HSE06 ΔSCF on r2SCAN+rVV10 geometries gives a surface Hf atom (bonded to 6 O, and to N of the adsorbate; 1.9 Å below the adsorbate-free surface's top heavy atom) beside the adsorbed product of the step O-H* + Zr(NMe2)4 → O-Zr(NMe2)3* + HNMe2 on hydroxylated monoclinic HfO2(-111) slab carrying 2.3 terminal OH groups, 2.3 bridging OH groups and 2.3 H2O molecules per square nanometer of surface (adsorption density 0.76 nm⁻²) (remark: its lab check passed, but had no case like this; the product may have lower forms; less sure for a transition metal in a compound) a core-level Hf 4f7/2 binding-energy shift (relative to the substrate's own line) of 0.31 eV.